First-principles data

Formula, Space group, Theory, Result
BaCrIO6, P312, r²SCAN, distance to the next valence band of its spin 0.01 eV
Pt2PdAs, "Cmcm, No. 63", r²SCAN, field gradient Vzz (As) -4.39 ×10²¹ V/m²; field gradient's asymmetry (As) 0.75; quadrupole coupling size (As) 33.0 MHz; highest NQR line (As) 18.0 MHz
WCsOBr4, "C2, No. 5", r2SCAN+U+rVV10, "electrons per atom (filled shells, Cs 5p) 6.0; band centre from the valence band top (filled shells, Cs 5p) -7.29 eV; electrons per atom (filled shells, W 5d) 3.7; band centre from the valence band top (filled shells, W 5d) -3.88 eV; electrons per atom (filled shells, O 2p) 4.7; band centre from the valence band top (filled shells, O 2p) -4.76 eV"
Sn4Cu2Ba3, "C2/m, No. 12", r²SCAN, field gradient Vzz (Cu) 3.73 ×10²¹ V/m²; field gradient's asymmetry (Cu) 0.20; quadrupole coupling size (Cu) 19.8 MHz; highest NQR line (Cu) 9.98 MHz
WTiZr, "Imma, No. 74", r²SCAN, resistivity times mean free path along worst axis 15.0 ×10⁻¹⁶ Ω m²
Ga5PtRu4, "P4/mmm, No. 123", r²SCAN, wavelength (dip in reflectance) 640 nm; reflectance (dip in reflectance) 36 %
LiInSeS, I212121, r2SCAN+SOC, valence split off energy 0.25 eV; valence spin splitting 0.00 meV; conduction spin splitting 0.00 meV
Pt2PdB2, "Cc, No. 9", r²SCAN, states at the Fermi level per eV per atom of its element (Pd 4d) 0.098; states at the Fermi level per eV per atom of its element (Pt 5d) 0.099; states at the Fermi level per eV per atom of its element (B 2p) 0.10